First-principles data

HSE06 on r2SCAN geometries gives an O atom (bonded to 3 In; 2.68 Å from the defect) at interstitial H (charge -1; as H on metal; nearest metals Ga at 1.7 Å, In at 2.0 Å, In at 2.4 Å, In at 3.2 Å and Ga at 3.4 Å) in amorphous InGaZnO4 of low density (4.75 g/cm³) (remark: such values missed their lab check; a learned potential made the glass; usually not the lowest form at this charge) a ¹⁷O quadrupolar coupling constant C_Q of 3.85 MHz.
LAK on r2SCAN geometries predicts that an O atom (bonded to 3 In and 1 Zn; 3.62 Å from the defect) at interstitial H (charge -1; as H on metal; nearest metals In at 1.8 Å, In at 2.1 Å, Zn at 2.3 Å, In at 3.2 Å and In at 3.3 Å) in amorphous In-Ga-Zn-O (In:Ga:Zn = 5:1:3) (remark: such values missed their lab check; a learned potential made the glass; usually not the lowest form at this charge; includes a lasting rearrangement of the glass; the sign means little, as η is near 1) has a ¹⁷O quadrupolar coupling constant C_Q of -2.05 MHz.
r2SCAN with semicore states gives an O atom (bonded to 2 In and 1 Zn at 1.99 to 2.16 Å) in amorphous In-Ga-Zn-O (In:Ga:Zn = 5:1:6) (pristine, quenched model 2) (remark: such values missed their lab check; a learned potential made the glass) a ¹⁷O quadrupolar coupling constant C_Q of 4.49 MHz.
r2SCAN meta-GGA gives an O atom (bonded to 3 In and 1 Ga; 3.79 Å from the defect) at interstitial H (charge +1; as a hydroxyl; nearest metals In at 2.7 Å, In at 2.7 Å, In at 2.8 Å, In at 3.0 Å and In at 3.1 Å) in amorphous In-Ga-Zn-O (In:Ga:Zn = 4:1:1) (remark: such values missed their lab check; a learned potential made the glass; the structure isn't a minimum in HSE06; includes a lasting rearrangement of the glass) a ¹⁷O quadrupolar coupling constant C_Q of -2.27 MHz and an electric-field-gradient (EFG) asymmetry η of 0.50.
r2SCAN meta-GGA predicts that an O atom (bonded to 1 Ga and 2 Zn at 1.83 to 1.95 Å) in amorphous In-Ga-Zn-O (In:Ga:Zn = 1:3:2) (pristine, quenched model 5) (remark: such values missed their lab check; a learned potential made the glass) has a ¹⁷O quadrupolar coupling constant C_Q of 5.27 MHz and an electric-field-gradient (EFG) asymmetry η of 0.47.
LAK on r2SCAN geometries predicts that an O atom (bonded to 2 Ga and 1 Zn at 1.83 to 1.99 Å) in a-GaZnO (Ga:Zn = 1:2) (pristine, quenched model 2) (remark: such values missed their lab check; a learned potential made the glass) has a ¹⁷O quadrupolar coupling constant C_Q of 4.03 MHz.
r2SCAN meta-GGA gives an O atom (bonded to 4 In; 2.48 Å from the defect) at an O vacancy holding two H (charge +2; as one H on metal and a hydroxyl; the missing O was bonded to 4 In; nearest metals In at 1.9 Å, In at 2.2 Å, In at 2.3 Å, In at 2.3 Å and Zn at 3.5 Å) in a-InZnO (In:Zn = 1:1) (remark: such values missed their lab check; a learned potential made the glass) a ¹⁷O quadrupolar coupling constant C_Q of -1.86 MHz and an electric-field-gradient (EFG) asymmetry η of 0.53.
HSE06 on r2SCAN geometries predicts that an O atom (bonded to 3 Ga; 3.04 Å from the defect) at interstitial H (charge +1; as a hydroxyl; nearest metals Ga at 2.3 Å, Ga at 2.6 Å, Ga at 2.7 Å, Ga at 2.8 Å and Ga at 2.9 Å) in amorphous Ga2O3 (remark: such values missed their lab check; a learned potential made the glass; includes a lasting rearrangement of the glass) has a ¹⁷O quadrupolar coupling constant C_Q of 5.96 MHz.
HSE06 on r2SCAN geometries predicts that an O atom (bonded to 3 In and 1 Zn; 2.91 Å from the defect) at interstitial H (charge +1; as a hydroxyl; nearest metals In at 2.6 Å, In at 2.6 Å, Ga at 2.7 Å, In at 3.1 Å and Zn at 3.2 Å) in amorphous In-Ga-Zn-O (In:Ga:Zn = 10:1:1) (remark: such values missed their lab check; a learned potential made the glass; the sign means little, as η is near 1) has a ¹⁷O quadrupolar coupling constant C_Q of 1.74 MHz.
r2SCAN meta-GGA gives an O atom (bonded to 2 In, 1 Ga and 1 Zn at 1.86 to 2.39 Å) in amorphous In-Ga-Zn-O (In:Ga:Zn = 2:3:1) (pristine, quenched model 1) (remark: such values missed their lab check; a learned potential made the glass; the sign means little, as η is near 1) a ¹⁷O quadrupolar coupling constant C_Q of -2.79 MHz and an electric-field-gradient (EFG) asymmetry η of 0.96.
HSE06 on r2SCAN geometries predicts that an O atom (bonded to 3 In and 1 Ga; to 2 In and 1 Ga without the defect; 2.92 Å from the defect) at interstitial H (charge -1; as a hydroxyl; nearest metals In at 2.6 Å, In at 2.6 Å, In at 2.7 Å, Ga at 2.8 Å and In at 2.8 Å) in amorphous In-Ga-Zn-O (In:Ga:Zn = 2:2:1) (remark: such values missed their lab check; a learned potential made the glass; it may ionize in a larger cell; metals trap two of the electrons, and in HSE06 such forms are almost never as stable as charge +1) has a ¹⁷O quadrupolar coupling constant C_Q of -3.03 MHz.
LAK on r2SCAN geometries gives an O atom (bonded to 3 In and 1 Ga at 1.86 to 2.31 Å) in a-InGaO (In:Ga = 1:1) (pristine, quenched model 2) (remark: such values missed their lab check; a learned potential made the glass) a ¹⁷O quadrupolar coupling constant C_Q of -1.68 MHz.